Simulation summary

Cs2Cd2SPo2 (C2/m), (010) surface, 11.8 Å film | DFT (PBEsol) | theoretical minimum direct band gap: 1.373 eV
BaIn2Te4 (P4/nbm) | DFT (PBEsol) | lowest zone-center optical phonon frequency (negative if imaginary): 29.32 cm^-1
SnCa$_{2}$O$_{4}$ (Pbam), (100) face, 11.5 Å slab | HSE12s | theoretical minimum direct band gap: 3.349 eV [experimental value: bulk SnCa2O4 (Pbam): band gap = 5.05 eV]
Zn$_{2}$PtCo (Fm$\bar{3}$m) | HSE06 hybrid DFT | theoretical energy band gap: 0.00 eV
UNI (P4/nmm) | r2SCAN meta-GGA (remark: doubtful) | density of electronic states g(E) within roughly 0.4 eV on either side of the Fermi level: 0.626 states/eV per atom | spin polarization P close to the Fermi level: 99.85 %
Y3RhPd2Sn3 (P-62m) | PET-OMat-S (machine-learned potential) | formation energy per atom: -0.95 eV atom⁻¹
Cu$_{2}$Ni$_{7}$La$_{3}$ (C2/m), (100) face, 8.2 Å slab | r2SCAN+rVV10 | surface energy γ: 1.64 J/m^2
NbZrI$_{6}$ (C2/m) | rev-vdW-DF2 | density of electronic states g(E) within roughly 0.4 eV on either side of the Fermi level: 0.710 states/eV per atom